Q: What does r²SCAN+rVV10//rev-vdW-DF2 give for solid Co(C14H20Si2) (C14H20Si2 has SMILES C[Si](C)(c1ccc[cH-]1)[Si](C)(C)[c-]1cccc1) (molecular crystal, space group P21, 2 formula units per primitive cell) (remark: the same calculation in rev-vdW-DF2 missed its lab check on differences between like compounds)?
A: The static sublimation energy (no vibrations) is 115.7 kJ/mol and the sublimation enthalpy at 298 K (estimated as the static energy minus 2RT) is 110.8 kJ/mol.

Task: estimate the r²SCAN on r²SCAN+rVV10 geometries result for a Cl atom (in Cl2H2HfN; bonded to Hf; one of 2 alike) of the adsorbed product of the step O-HfCl3* + NH3 → O-HfCl2(NH2)* + HCl (earlier: HfCl4 binds at O-H and loses Cl as HCl) on α-cristobalite SiO2(101) with 4.9 single silanols per nm² (coverage 0.61 per nm²) (remark: the product may have lower forms).
Answer: Bader charge of Cl (ground state) -0.61 e, Bader charge of Cl (with the core hole, counting its charge) 0.12 e, adsorbate's gain of Bader electrons with the core hole (which overstates the charge transfer) 0.15 and range of the initial-state Cl 2p3/2 shifts over the like atoms (highest less lowest) 0.20 eV

Task: estimate the r²SCAN result for Cl migration by the interstitial mechanism in NiSi [Pnma] (at rest Cl takes a site of Si and pushes that atom out, at the highest saddle for diffusion along [100], Cl next to 2 Ni and 2 Si, host Si displaced off the lattice sites).
Answer: vibrational energy ħω of Cl in the fixed host (lowest of three modes) 30 meV, vibrational energy ħω of Cl in the fixed host (middle of three modes) 43 meV and vibrational energy ħω of Cl in the fixed host (highest of three modes) 53 meV

Task: estimate the DD-PBE0 on HSE06 geometries result for a copper dopant on a gallium site in GaN (charge -1, spin 1/2, about Cs symmetry, nucleus: Ga with 4 N at 1.90 to 1.96 Å, 3.17 Å from the atom with the most spin, mean of 2 alike) (remark: the isotropic part lacks core polarization).
Answer: isotropic ⁶⁹Ga hyperfine coupling a -6.54 MHz and axial ⁶⁹Ga hyperfine coupling b (A∥ = a + 2b) 0.52 MHz

Task: estimate the LAK ΔSCF on r²SCAN geometries result for a Zn atom (neighbours O at 1.87, 1.90, 1.96 and 2.28 Å; nearest metal Zn at 3.01 Å; 2.19 Å from the defect) at an O vacancy (charge +2; the missing O was bonded to 1 In, 1 Ga and 1 Zn; nearest metals Zn at 2.2 Å, In at 2.2 Å, Ga at 2.3 Å, Zn at 3.3 Å and In at 3.4 Å) in amorphous multicomponent oxide with In, Ga and Zn cations in a mole ratio of 4:2:3 (remark: not checked against measurements; a learned potential made the glass; without the cell's charged background, about 0.2 eV higher per unit of positive charge).
Answer: core-level Zn 2p binding-energy shift (relative to its element's mean in the defect-free film) 0.34 eV

Q: What does r²SCAN give for an O atom (bonded to 2 Ga and 1 Zn; 3.48 Å from the defect) at interstitial H (charge +1; as a hydroxyl; nearest metals Zn at 2.5 Å, In at 2.6 Å, Ga at 2.6 Å, Zn at 2.6 Å and Zn at 2.8 Å) in amorphous InGaZnO4 of low density (4.75 g/cm³) (remark: such values missed their lab check; a learned potential made the glass; includes a lasting rearrangement of the glass; the sign means little, as η is near 1)?
A: The quadrupole coupling C_Q of ¹⁷O is 4.05 MHz and the field-gradient asymmetry η is 0.98.

Task: estimate the r²SCAN+rVV10//rev-vdW-DF2 result for Ru(dmbd)(CO)3 adsorbed on Al-terminated RuAl(100) precovered with 14.9 Al per nm² (1.61 nm² cell, dmbd: 2,3-dimethylbutadiene) (remark: the same calculation in rev-vdW-DF2 missed its lab check on clean surfaces; an adsorbed state may be short-lived; the layer is metastable).
Answer: adsorption energy (negative if bound) -1.12 eV and change in adsorption energy from the clean surface (positive if weaker) 0.12 eV

Q: What does PBEsol on rescaled r²SCAN geometries give for a suspended 1.15 nm diameter [10-10]-oriented nanowire of Ru [P6_3/mmc] (36 atoms per unit cell, T = 300 K, transport along the wire axis) (remark: not checked against measurements; functionals differ widely on its moments)?
A: The ballistic conductance is 7.71 G₀, the ballistic conductance per cross-sectional area is 0.581 ×10¹⁵ S/m², the ratio to the bulk's ballistic conductance per area is 0.410, the ratio to the bulk's conductivity (at the same constant relaxation time) is 0.110 and the share of the ballistic conductance in the majority spin channel is 45 %.

Q: What does harmonic transition-state theory on r²SCAN+rVV10//rev-vdW-DF2 give for the reaction tmeda* → CH3N(CH2)CH2CH2N(CH3)CH3* + H* on Si-terminated CoSi2(111) (tmeda: tetramethylethylenediamine) (remark: the same calculation in rev-vdW-DF2 missed its lab check on barriers)?
A: The log10 of the forward rate constant in s⁻¹ (200 °C) is 2.9, the log10 of the forward rate constant in s⁻¹ (300 °C) is 4.6, the log10 of the forward rate constant in s⁻¹ (400 °C) is 5.7, the log10 of the backward rate constant in s⁻¹ (300 °C, per site at unit coverages) is 4.8 and the log10 of the reaction probability per collision from the gas (300 °C) is 0.0.

Task: estimate the dielectric-dependent range-separated hybrid r²SCAN result for the Ge vacancy in free-standing puckered monolayer GeS (remark: the defect holds the carrier little better than the perfect sheet does; an unsure charge correction; such values missed their lab check).
Answer: transition level above valence band (+2/+1) -0.38 eV, transition level below conduction band (+2/+1) 3.84 eV and transition level relative to the vacuum level (+2/+1) -6.53 eV

Q: What does PBEsol (partly with r²SCAN force constants) + T-matrix and Boltzmann transport give for a hydrogen dopant on an oxygen site in baddeleyite-type HfO2 (orientation average for 1×10²⁰ defects per cm³ of charge +1 on 3-coordinated O sites, excluding phonon scattering by free carriers) (remark: the same calculation in r2SCAN missed its lab check on dopants that give free carriers; the defect's scattering is probably a little low; the host's anharmonic force constants fit less well than usual)?
A: The lattice thermal conductivity at 300 K (with only the defect's force-constant change) is 12.1 W/(m K).

Task: estimate the optB88-vdW//rev-vdW-DF2 result for MoOBr4* → MoOBr3* + Br* on the Si-terminated (10-11) surface of hexagonal MoSi2 (remark: this method puts whole depositions too far uphill; the surface itself rearranges).
Answer: reaction energy (each species adsorbed separately) -1.07 eV

Q: What does rev-vdW-DF2 give for an ordered monolayer of the alcohol C18H38O (R-OH → RO* + H*, R = octadecyl, H* on a surface anion) on pristine m-ZrO2(-111) (coverage 2.25 molecules nm⁻², 1 per surface cell) (remark: this kind of calculation missed its lab check; such tilts were far too large)?
A: The tilt of the tails from the surface normal is 66 degrees.

Q: What does LAK ΔSCF on r²SCAN geometries give for an O atom (bonded to 3 Hf at 2.07 to 2.23 Å and 1 La at 2.30 Å; bonded to the added La; 4.8 Å into the monoclinic HfO2(010) from the electrode's outer plane) at La on Hf's site (3.0 Å into the monoclinic HfO2(010) from the electrode's outer plane) in a stack of TiN(001)/m-HfO2(010)/TiN(001) stack with 7.5 extra O atoms per nm² (remark: atoms' shifts narrowly missed their lab check; one small model of the interface; includes a wider rearrangement of the stack; the oxide's binding energies are probably too high)?
A: The core-level O 1s binding energy (from the Fermi level, calibrated to one measured line) is 530.18 eV.

Task: estimate the RPBE ΔSCF on r²SCAN+rVV10 geometries result for an F atom (bonded to Ir of the surface; one of 2 alike) of the adsorbed product of the step WF5* → WF4* + F* (earlier: WF6 dissociates at its bond to F) on clean (111) surface of iridium (0.98 nm⁻² coverage) (remark: its lab check passed, but had no case like this; the product may have lower forms).
Answer: core-level F 1s binding energy (from the Fermi level, calibrated to one measured line) 681.82 eV

Q: What does rev-vdW-DF2 give for O adatom on the Mo(110) surface with an initial O areal density of 6.2 nm⁻² (slab area 1.12 × 10⁻¹⁴ cm² per cell) (remark: this method missed its lab check on clean surfaces)?
A: The formation energy (against H2O(g) and H2(g)) is -1.51 eV and the change in adsorption energy from the clean surface (positive if weaker) is 0.31 eV.

Task: estimate the RPBE//rev-vdW-DF2 result for CHCHCHC* → CHCHCC* + H* on Al/Ir-terminated IrAl(110) (remark: not checked against measurements).
Answer: reaction energy (each species adsorbed separately) 0.12 eV

Task: estimate the optB88-vdW//rev-vdW-DF2 result for Al(CH3CH(CH2)CH3)3I → Al(CH3CH(CH2)CH3)3 + I (all species adsorbed, Al3Ta(110), Al termination) (remark: the same calculation in rev-vdW-DF2 missed its lab check; only an estimate, as no saddle converged).
Answer: activation barrier from the adsorbed reactant 0.38 eV

Task: estimate the r²SCAN+rVV10 result for the removal of one surface atom as Al(g) on S-covered Al(111) at a coverage of 3.6 S atoms/nm², starting from the clean surface (periodic surface cell, 0.83 nm² in area) (remark: not checked against measurements; an upper bound).
Answer: removal energy (at the easiest site found, with any ligands taken from the surface) 4.58 eV

Task: estimate the r²SCAN result for the lithium-gallium pair (Li_{i}–Ga_{Si}) in Si (charge state 0) (remark: such values missed their lab check; one k-point can split like atoms by about 0.3 eV; the frozen core may make Si's shifts 10 to 20% too large).
Answer: initial-state Si 2p binding-energy shift from the perfect crystal (mean over 3 atoms 2.3 Å from the defect's centre) -0.23 eV, initial-state Si 2p binding-energy shift from the perfect crystal (mean over 3 atoms 3.1 Å from the defect's centre) 0.16 eV, initial-state Si 2p binding-energy shift from the perfect crystal (one atom 3.5 Å from the defect's centre) -0.34 eV, initial-state Si 2p binding-energy shift from the perfect crystal (mean over 3 atoms 3.6 Å from the defect's centre) 0.18 eV, initial-state Si 2p binding-energy shift from the perfect crystal (one atom 4.0 Å from the defect's centre) -0.06 eV and initial-state Si 2p binding-energy shift from the perfect crystal (mean over 3 atoms 4.8 Å from the defect's centre) -0.10 eV

Task: estimate the PBEsol on rescaled r²SCAN geometries result for a single Cl atom inserted into amorphous TaN (averaged over supercells, no ZPE correction) (remark: not checked against measurements; a most stable site has a host atom moved to another place, and a lower one may have been missed; the glass itself settled at a site, which makes this unsure; a learned potential made the glass).
Answer: solution energy at the most stable site (per atom, from Cl2 gas) -0.91 eV

Q: What does r²SCAN molecular dynamics give for one impact of a neutral 35 eV Ar atom on rearranged amorphous Si3N4 with NH2 and NH groups (incident along the normal, aimed at a point 0.1 Å from the middle of the widest gap between the top atoms, on a line that passes 1.87 Å from H 2.1 Å below the top and 0.54 Å from N 3.1 Å below the top, slab at 0 K, depths below the host's highest atom, negative above it) (remark: the total energy wasn't well conserved; one trajectory, not a mean; a learned potential made the glass)?
A: The kinetic energy of the slab (at 1 fs) is 0.00 eV, the kinetic energy of the slab (at 6 fs) is 0.00 eV, the kinetic energy of the slab (at 11 fs) is 0.01 eV, the kinetic energy of the slab (at 16.1 fs) is 0.30 eV, the kinetic energy of the slab (at 22 fs) is 5.38 eV and the kinetic energy of the slab (at 31.1 fs) is 15.08 eV.

Task: estimate the r²SCAN-D4//ωB97X-D3(BJ) result for the ligand-exchange pathway from Ir(CH2CHCH2)(CO)3 + BH3 to IrH(CO)3 + BH2CH2CHCH2 in the gas phase (remark: not checked against measurements; a lower saddle may exist).
Answer: activation enthalpy at 298 K (from separated reactants, singlet path) 27.5 kJ/mol

Task: estimate the r²SCAN+rVV10 result for an unsupported 6-cation-layer slab model of the rutile (P42/mnm) TiO2 (101) surface (under -2% biaxial strain, clean surfaces) (remark: this method missed its lab check).
Answer: change from the bulk in the spacing between cation layers 1 and 2 (counted from the surface, mean of both faces) -5.4 %, change from the bulk in the spacing between cation layers 2 and 3 (counted from the surface, mean of both faces) 3.2 % and change from the bulk in the spacing between cation layers 3 and 4 (counted from the surface, mean of both faces) -2.6 %